First-principles data

SiHOH* dissociation into OH* and SiH* on Ru(0001)
functional: rev-vdW-DF2
remark: the barrier may be far too high, as the path may not begin at the reactant's lowest pose
TS O···Si distance (bond cleavage): 2.41 Å
imaginary frequency of the transition state (magnitude, rigid slab): 51 cm^-1
net Bader charge of the adsorbate at the transition state: 0.07 e
zero-point energy contribution to the forward activation barrier: 0.01 eV